Simulation summary

AuCl4PdRb [P-1] | r2SCAN | density: 4.09 g/cm³ | energy above competing phases: 66 meV/atom | cohesive energy: 2.92 eV/atom
InNa3O3 [P-1] | PBE | density: 3.55 g/cm³ | energy above competing phases: 57 meV/atom | cohesive energy: 3.54 eV/atom